Computed values

formula & symmetry & system & theory & remark & result & observed \\
\hline
Cu2ZnBr2I2 & P1 & - & DFT (r2SCAN) & - & hole effective mass (harmonic mean over directions) 0.882 m_e; shear modulus (VRH average) 11.88 GPa; Hill Young's modulus E_H 30.77 GPa; Poisson's ratio (Hill) 0.295; polycrystalline P-wave velocity 2.837 km/s & - \\
C16F8I2 & P21/c & at 4 GPa & r2SCAN+D3(BJ) & - & hole effective mass (harmonic mean over directions) 2.015 m_e & - \\
Ga2AlB2N5 & R3m & at 3 GPa & DFT (PBEsol) & - & hole effective mass (harmonic mean over directions) 0.720 m_e & - \\
delafossite silver indium oxide & - & - & GAM & - & hole effective mass (harmonic mean over directions) 1.833 m_e & - \\
antimony trioxide & P21/m & at 2 GPa & LDA (VWN) & doubtful & hole effective mass (harmonic mean over directions) 1.185 m_e & - \\
KVN2 & Fd-3m & - & DFT (r2SCAN) & doubtful & hole effective mass (harmonic mean over directions) 0.291 m_e & - \\
Cd2SeTe & P-4m2 & - & DFT-LDA & - & hole effective mass (harmonic mean over directions) 0.097 m_e & - \\
Cs2FeSe2O6 & R-3m & - & OFR2 & doubtful & hole effective mass (harmonic mean over directions) 8.479 m_e & - \\
CaAl2SiO6 & Cc & - & DFT (r2SCAN) & doubtful & hole effective mass (harmonic mean over directions) 9.267 m_e & - \\
Cs2H2SSe & P-1 & - & r2SCAN+D4 & doubtful & hole effective mass (harmonic mean over directions) 1.157 m_e & - \\
CsNaMg2P2 & P4mm & - & mTASK & - & hole effective mass (harmonic mean over directions) 0.849 m_e & - \\
tin monosulfide & P21/m & -1% equibiaxial strain in (001) & rSCAN & doubtful: the gap is so narrow that the bands may be inverted & hole effective mass (harmonic mean over directions) 0.149 m_e & unstrained SnS (orthorhombic, Pnma): hole mass 0.95 m_e (density-of-states) \\
In4SiS4 & Cc & ε_[010] = -1%, uniaxial & DFT (PBEsol) & - & hole effective mass (harmonic mean over directions) 0.276 m_e; E(ε) − E(0) 0.207 meV atom⁻¹; tension-positive uniaxial stress -0.248 GPa & - \\
YZrSbO6 & P-31m & - & DFT-LDA & doubtful & hole effective mass (harmonic mean over directions) 2.287 m_e & - \\
CaHfN2 & Pmmn & - & DFT (PBEsol) & - & hole effective mass (harmonic mean over directions) 0.582 m_e & - \\
LuBiO3 & R3c & - & DFT (r2SCAN) & doubtful & hole effective mass (harmonic mean over directions) 6.381 m_e & - \\
Cu2Nb2O7 & C2/m & - & DFT (r2SCAN) & - & hole effective mass (harmonic mean over directions) 2.055 m_e; highest spin magnetic moment among all atomic sites 0.682 Bohr magnetons & - \\
InBiSb2S3Te3 & Cm & ordering with Cm symmetry, 100% of pairs unlike & DFT (r2SCAN) & - & hole effective mass (harmonic mean over directions) 0.326 m_e & - \\
Li2AgF3 & P-3m1 & - & DFT (r2SCAN) & doubtful & hole effective mass (harmonic mean over directions) 2.984 m_e & - \\
CaInCuS3 & Cmcm & - & DFT (PBEsol) & doubtful & hole effective mass (harmonic mean over directions) 2.255 m_e & - \\
Zn4SSe3 & Amm2 & - & DFT (PBEsol) & - & hole effective mass (harmonic mean over directions) 0.284 m_e & - \\
carbon tetrafluoride phase II & - & at 2 GPa & PBEsol+D3(BJ) & doubtful & hole effective mass (harmonic mean over directions) 7.539 m_e & - \\
Sc4AsP3S8Se8 & C2 & - & DFT (PBEsol) & - & hole effective mass (harmonic mean over directions) 1.284 m_e & - \\
Zn2OS & Pmmn & - & DFT (PBEsol) & - & hole effective mass (harmonic mean over directions) 0.561 m_e & - \\
Ba3GeSe4 & P4/mmm & on the lattice of Ba3GeS4 & DFT (r2SCAN) & - & hole effective mass (harmonic mean over directions) 0.276 m_e; median optical excitation energy 3.855 eV & - \\
keatite (silica) & - & ε_[001] = +1.5%, uniaxial & MVS & doubtful & hole effective mass (harmonic mean over directions) 2.866 m_e & - \\
Ca2CdO3 & P-3m1 & - & WC & - & hole effective mass (harmonic mean over directions) 0.800 m_e & - \\
cubic perovskite barium zirconate & - & - & DFT (PBEsol) & doubtful & hole effective mass (harmonic mean over directions) 1.217 m_e & - \\
Cs3SO4H & P-43m & - & r2SCAN+rVV10 & - & hole effective mass (harmonic mean over directions) 0.545 m_e & - \\
C4H8N12S6 & P21/c & - & HSEsol+SOC & doubtful & hole effective mass (harmonic mean over directions) 1.733 m_e & - \\
ZrSn2Se6 & P-3m1 & - & r2SCAN+rVV10 & - & hole effective mass (harmonic mean over directions) 0.661 m_e & - \\
SrZnYTaO6 & F-43m & - & PBEsol+U & doubtful & hole effective mass (harmonic mean over directions) 0.686 m_e & - \\